How well do first-principles methods describe Hf6Ni16Ge7 (Fm-3m)?

Lattice constant a: lab: 11.606 Å (Mg6Cu16Si7 type) | calculated: DFT (PBEsol) 11.46 Å; DFT (PBE) 11.59 Å